* Nb5Al3B [P63/mcm], compare: mixture: RPBE against the same mixture RPBE reaction energy for formation from the competing phases 14 meV atom⁻¹
* InCl [Fm-3m]: r²SCAN high-frequency dielectric constant ε_∞ (r2SCAN) 5.50
* TlCuTiTe3 [P21/m]: r2SCAN+rVV10 mass density 7.16 g/cm3, formation energy with respect to competing phases -2 meV atom⁻¹, cohesion energy 3.70 eV/atom
* D019 MoRh₃ [No. 194]: r²SCAN ΔH_f -0.3 eV/atom
* Cs₂AgMoCl₆ [No. 225]: r2SCAN+U+rVV10 maximum magnetic moment on an individual atom 2.17 Bohr magnetons, saturation magnetisation μ_0M_s 0.00 T, ferromagnetic stabilization energy relative to the lowest competing magnetic order -3 meV per magnetic atom
* BeB₂C₂ [No. 9]: r²SCAN high-frequency dielectric constant ε_∞ (r2SCAN) 7.26
* LiFeCr₂O₈ [No. 12]: r2SCAN+U mass density 3.42 g/cm3
* Na₂Fe₃O₆ [No. 2]: r²SCAN maximum magnetic moment on an individual atom 3.78 Bohr magnetons, saturation magnetisation μ_0M_s 0.00 T, ferromagnetic stabilization energy relative to the lowest competing magnetic order -79 meV per magnetic atom
* lutetium oxide chloride (LuOCl) [No. 129]: HSE06 computed energy band gap 6.6 eV
* sodium metagermanate (Na₂GeO₃) [No. 36]: DD-r2SCANH with spin-orbit coupling computed energy band gap 7.3 eV
* K₂NiIrO₆ [No. 15]: r2SCAN+U maximum magnetic moment on an individual atom 0.91 Bohr magnetons, saturation magnetisation μ_0M_s 0.00 T, ferromagnetic stabilization energy relative to the lowest competing magnetic order -13 meV per magnetic atom
* Hf₅Al₃N [No. 193]: r²SCAN ΔH_f -0.7 eV/atom